First-principles data

compound	symmetry	theory	remark	formation energy per atom [eV atom⁻¹]
CrB<sub>3</sub>	#166	RPA@r²SCAN	-	-0.22
RhScLiSb	#216	RPA@r²SCAN	-	-0.91
AlBiO4	Cmmm	OFR2	-	-1.74
Sn3ZnO4	Pm	LDA	doubtful: it includes the strain energy of another functional's geometry	-1.39
InZr<sub>3</sub>N	#47	LDA	doubtful: it includes the strain energy of another functional's geometry	-1.08
Ti<sub>8</sub>CO	#225	r2SCAN	-	-0.80
Sn2S2SeTe	P3m1	MS0	doubtful: it includes the strain energy of another functional's geometry	-0.25
Bi<sub>2</sub>AuAgSr<sub>2</sub>	#8	vdW-DF-cx	doubtful: it includes the strain energy of another functional's geometry	-0.67
Hf3Ir6Zn2Ga	Immm	OFR2	doubtful: it includes the strain energy of another functional's geometry	-0.78
AlLi<sub>2</sub>Ca<sub>3</sub>	#123	PBEsol	-	-0.07
Al<sub>2</sub>CaTe<sub>4</sub>	#97	SCAN	doubtful: it includes the strain energy of another functional's geometry	-0.86
AlK<sub>3</sub>P<sub>2</sub>	#72	PET-OMAD-S (machine-learned potential)	-	-0.50
PbBaS<sub>2</sub>	#6	optB88-vdW	-	-1.59
GaAl<sub>4</sub>InN<sub>6</sub>	#8	PBEsol	-	-1.06
VNiP<sub>2</sub>	#194	vdW-DF2	-	-0.43
SnZrGe<sub>2</sub>O<sub>8</sub>	#44	optB88-vdW	doubtful: it includes the strain energy of another functional's geometry	-2.25
ZnCd<sub>3</sub>Te<sub>2</sub>S<sub>2</sub>	#25	HSE06	-	-0.67
rhombohedral BS	-	HSE06+D3(BJ)	doubtful: it includes the strain energy of another functional's geometry	-0.58
Zn<sub>2</sub>SrBa<sub>3</sub>P<sub>2</sub>Sb<sub>2</sub>	#6	PET-OMat-S (machine-learned potential)	-	-0.88
SnSc<sub>2</sub>Se	#166	LDA	-	-1.19
SnAl<sub>3</sub>Sr<sub>2</sub>	#166	LDA	-	-0.45
AlGa<sub>4</sub>N<sub>4</sub>As	#119	HSE06	-	-0.49
HgTl<sub>2</sub>Te<sub>2</sub>	#11	SG4	-	-0.08
GeSnS<sub>2</sub>Te<sub>2</sub>	#156	HSE06+D3(BJ)	-	-0.26
Cd<sub>2</sub>BaO<sub>3</sub>	#71	MACE-MPA-0 (machine-learned potential)	-	-1.58
HfCo2Au	P4/mmm	rVV10	-	-0.29
SnCoMg<sub>2</sub>	#194	LDA	doubtful: it includes the strain energy of another functional's geometry	-0.02
Al<sub>8</sub>YLa<sub>3</sub>	#156	HSE06	doubtful: it includes the strain energy of another functional's geometry	-0.55
Al<sub>2</sub>GaIn<sub>2</sub>P<sub>5</sub>	#119	LDA	doubtful: it includes the strain energy of another functional's geometry	-0.39
GaIn<sub>2</sub>BAs<sub>4</sub>	#25	r²SCAN+rVV10	-	-0.13
LuLaO<sub>3</sub>	#187	r²SCAN+D3(BJ)	-	-3.50
NaAgPo	P4/nmm	rSCAN	-	-0.51